DFT results

crystal, theory, remark, 0 K thermochemical threshold energy [eV]
Cl-loss channel forming SnCl⁻ in DEA to gaseous SnCl2, ωB97M-V//ωB97X-D3(BJ), not checked against measurements, 2.61